First-principles data

- Sn2MnLiS6 (space group C2/m, No. 12): DFT-PBE magnetic moment per atom 0.0 μB per atom
- Ni3ScB2 (space group P6/mmm, No. 191): DFT-PBE enthalpy of formation -0.5 eV/atom
- Ag2WS4 (space group I-42m): r2SCANh magnetic moment per atom 0.0 μB per atom
- HgAs2O6 (space group P-31m): DFT-PBE magnetic moment per atom 0.0 μB per atom
- MnTcI2Br4 (space group C2): DFT-r2SCAN r²SCAN-calculated μ_0M_s 0.00 T
- TcVF6 (space group R-3, No. 148): r2SCAN+U+rVV10 magnetic moment per atom 0.0 μB per atom
- VNi3 (space group P63/mmc): DFT-r2SCAN enthalpy of formation -0.2 eV/atom
- Ca3NaS2Br3 (space group P3m1, No. 156): r2SCAN+rVV10 crystallographic density Dx 2.97 g/cm³, energy relative to the most stable decomposition products 94 meV atom⁻¹, E_coh per atom 4.22 eV/atom
- VZrRbF7 (space group Cmcm, No. 63): r2SCAN+U highest magnetic moment on any atom 2.27 μ_B, magnetisation μ0M 0.00 T, energy of the lowest non-ferromagnetic order relative to the ferromagnetic state -1 meV per magnetic atom
- Li14N5 (space group C2, No. 5): DFT-r2SCAN highest magnetic moment on any atom 0.21 μ_B, magnetisation μ0M 0.05 T, absolute spin polarisation at the Fermi level 100 %, energy of the lowest non-ferromagnetic order relative to the ferromagnetic state 5 meV per magnetic atom
- TlY2As (space group P63/mmc, No. 194): BEEF-vdW mean atomic volume 28 Å3/atom
- LuHoS3 (space group R3c, No. 161): r2SCAN+rVV10 mean atomic volume 24 Å3/atom